Computed values

Calculations on the (100) surface plane of Fe₇N₂ (C222₁, No. 20) with DFT-r2SCAN yield a surface energy of 1.99 J m⁻². With SCAN, we obtain for HfMnSi (Pnma, No. 62) a calculated band gap E_g of 0.00 eV. With DFT-r2SCAN, we obtain for the (101̄4) surface plane of Mn₈Co₁₃Sb₈ (R3m, No. 160) a surface energy of 1.49 J m⁻². Calculations on ZnIn2SnN4 (I-42m) with the study of doping limits (r2SCAN, against HSE06's band edges) yield a p-type dopability limit above the valence band edge of 1.36 eV and a depth of the n-type pinning level below the bottom of the conduction band of -1.16 eV. Calculations on NiIrO4 (Cmmm) with DFT-r2SCAN yield a density of 8.59 g/cm³, an energy relative to competing phases of 3 meV atom⁻¹, a cohesive energy (E_coh) of 4.82 eV/atom and a DOS at the Fermi level of 0.26 per eV per atom. With r2SCANh, we obtain for 2H-MoTe2 (P63/mmc) a net spin moment of 0.00 μ_B/atom. Calculations on AlSiO₃ (P3̄1m, No. 162) with DFT-r2SCAN yield a shear modulus G of 97 GPa and an elastic modulus of 244 GPa. With r2SCAN+rVV10, we obtain for FeSb₈(BF₄)₇F₃₆ (Pm, No. 6) (remark: the magnetic order is undecided) a largest local moment of 3.74 μ_B, a magnetisation μ_0M of 0.06 T and a min(E_non-FM) − E_FM of 0.0 meV per magnetic atom. With r2SCAN+rVV10, we obtain for La3MgO (Pm-3m) a net spin moment of 0.00 μ_B/atom. With HSE06+D3, we obtain for K₂WS₄ (Pnma, No. 62) a volume of 26.5 Å^3/atom. Calculations on the (001) surface plane of ScVRu₂ (P4/mmm, No. 123) with DFT-r2SCAN yield a surface energy of 2.37 J m⁻². Calculations on the (101) surface plane of chalcopyrite In₀.₅Al₀.₅As with DFT-r2SCAN yield a surface energy of 0.91 J m⁻².